Calculations on tetragonal ScGdGeH (space group I4/mmm, no. 139) with DFT-r2SCAN yield an enthalpy of formation of -0.8 eV per atom. With r2SCAN+rVV10, we obtain for K3La2InS6 (space group C2/m) an enthalpy of formation of -1.8 eV per atom.